## Co1 Cu2 Ni2 Pt1 (space group P3m1), 1 + 1 superlattice
PET-OMat-S (machine-learned potential) results
atomic volume: 12.2 Å^3/atom

## Cd3SSe2 (space group Imm2)
HSE06@PBE results
calculated bandgap energy: 1.53 eV

## Mn3 Pb1 Sn1 V3 (space group P-6m2), 1 + 1 superlattice
PET-OMat-S (machine-learned potential) results
elastic constant C44: 57.99 GPa
maximum zone-centre vibrational frequency of the computational cell: 292.7 cm^-1

## Fe1 Li4 O4 Zn1 (space group P-3m1), 1 + 1 superlattice
WC results
net magnetic moment μ: 0.40 μB/atom